{"formula": "surface-chlorinated (-111)-oriented monoclinic HfO₂ carrying 2.3 terminally bound and 6.9 bridge-bonded Cl per nm²", "case": "reaction Ru(tmm)(CO)3 → Ru(tmm)(CO)2* + CO (Ru(tmm)(CO)3 = tricarbonyl(trimethylenemethane)ruthenium), 1.31 nm² periodic slab model", "xc": "rev-vdW-DF2//r²SCAN+rVV10", "remark": "not checked against measurements; includes the strain of a crowded layer", "reaction energy before product desorption, relative to the separated reactants [eV]": 1.00, "reaction energy including product desorption, relative to the separated reactants [eV]": 1.20, "by-product desorption energy [eV]": 0.19}